First-principles data

compound  system  theory  remark  result
α-cristobalite SiO2(101) with 4.9 single Si-OH groups per nm²  reaction O-Hf(NEt2)3* + H2S → O-Hf(NEt2)2(SH)* + HNEt2 (co-reactant's ligand exchange; following O-H* + Hf(NEt2)4 → O-Hf(NEt2)3* + HNEt2; the grafted Hf is bonded to one O and one OH of the surface), 1.63 nm² supercell  HSE06-D3(BJ)//r2SCAN+rVV10  not checked against measurements  pre-reaction adsorption energy, negative when bound -0.52 eV; net reaction energy including product desorption, from separated reactants to separated products -0.25 eV; reaction energy ΔE, separated reactants → separated products, at the most favorable site found -0.56 eV; reaction energy from separated reactants to adsorbed products, before desorption -0.74 eV; desorption energy of the gaseous product 0.49 eV
otherwise Cl-covered Si(001)-2×1  reaction SiCl4(g) → SiCl3* + Cl* (dissociative adsorption) at the two atoms of one dimer (bare Si and bare Si), 2.36 nm² cell  RPBE//r2SCAN+rVV10  not checked against measurements  reactant Ead (negative for exothermic adsorption) 0.40 eV; ΔE from reactants at infinite separation to product -0.62 eV
Si0.5Ge0.5(100)-(2×1) slab with every dimer atom bonded to a single Cl  etch step (*Si)2(*SiCl)GeCl + Cl(g) → Ge-Cl-Si, with the radical bridging the two atoms whose bond has parted (Cl• breaking the Ge-Si dimer bond, from the Ge side), initial Ge site coordination: 1 Cl at 2.16 Å + 3 Si at 2.40/2.41/2.46 Å, A_cell = 1.22 nm²  HSE06-D3(BJ)//r2SCAN+rVV10  not checked against measurements; one random arrangement of the alloy; without the halogen atom's spin-orbit coupling  binding energy of the reactant on the surface before reaction (negative if bound) -0.20 eV
β-Si3N4(0001) terminated with 6.0 NH2 and 6.0 NH groups per nm²  reaction N-H* + SiMe3(NEt2) → N-SiMe3* + HNEt2 (first ligand exchange), 1.50 nm² supercell  r2SCAN+rVV10  not checked against measurements  pre-reaction adsorption energy, negative when bound -0.63 eV; net reaction energy including product desorption, from separated reactants to separated products -0.43 eV